PBE+U predicts that Ga2Cu4O7 in P6_3/mmc, hexagonal has a largest atomic spin magnetic moment of 0.598 μB.

PBE+U predicts that Co2SO4F2 in C2/c, monoclinic has a largest atomic spin magnetic moment of 2.770 μB.

DFT (PBEsol) gives FeBi2LaO6 in R3, rhombohedral a largest atomic spin magnetic moment of 4.115 μB.

PBEsol0 gives MnCdTe2 in Cm, monoclinic (-0.75% equibiaxial strain in (001)) a largest atomic spin magnetic moment of 4.417 μB.